DFT results

compound & space group & case & method & computed electronic band gap [eV] & measured \\
\hline
CuLuSrS3 & Cmcm, #63 & - & HSE06 & 2.29 & - \\
SnAu4Mg & F-43m, #216 & - & rSCAN & 0.00 & - \\
Ga2Se2Te & I41md & -3% uniaxial strain along [001], other dimensions held & HSEsol & 2.44 & - \\
silver diphosphide (AgP2) & P21/c, #14 & - & MS2 & 0.83 & - \\
B2 FeCo & Pm-3m, #221 & +2.4% biaxial strain in the (110) plane & GW (G0W0@PBEsol) & 0.00 & unstrained FeCo (phase not stated): band gap 0 eV (metallic, no gap) \\
Cd3S2Te & Imm2 & - & HISS & 1.75 & - \\
Rh10ScZr & C2/m, #12 & -0.75% uniaxial strain along [100] & HSE06 & 0.00 & - \\
AlNbZrC & P63mc, #186 & - & LDA & 0.00 & - \\
HgZn5S2Te4 & P3m1, #156 & - & OFR2 & 0.00 & - \\
Pd7Sr & Fm-3m, #225 & - & HSE12 & 0.00 & - \\
Ga6La & P4/mmm, #123 & - & HSEsol & 0.00 & - \\
Al6P5As & P3m1, #156 & at 1.5 GPa & HSE03 & 1.76 & - \\
ReNbSe2Te2 & P3m1, #156 & - & r2SCAN+rVV10 & 0.00 & - \\
lanthanum yttrium oxide (LaYO3) & P2/m, #10 & - & LDA & 3.64 & - \\
VAg2PO6 & C2/m, #12 & +2% biaxial strain in the (010) plane, other dimensions held & LDA & 1.85 & - \\
BiNaTe2 & R3m, #160 & on the lattice of InBiTe2 & LDA & 0.82 & - \\